Q: What does DFT-LDA give for TaNb5S6 (P-31m) (+3% biaxial strain in the (0001) plane) (remark: doubtful)?
A: The elastic strain energy is 25.17 meV/atom.

Q: What does MACE-MPA-0 (machine-learned potential) give for TaW5 (Cmmm)?
A: The compression modulus is 355 GPa.

Q: What does r²SCAN give for monoclinic Ga2AlLa3Ba3Si3 (C2) (at the lattice parameters of Ca3La3AlGa2Si3)?
A: The mean density of states in a window of roughly ±0.4 eV centred on EF is 0.553 states/eV per atom.

Task: estimate the rev-vdW-DF2 result for hexagonal CaPdP (calcium palladium phosphide) (P63/mmc).
Answer: mean density of states in a window of roughly ±0.2 eV centred on EF 0.644 states/eV per atom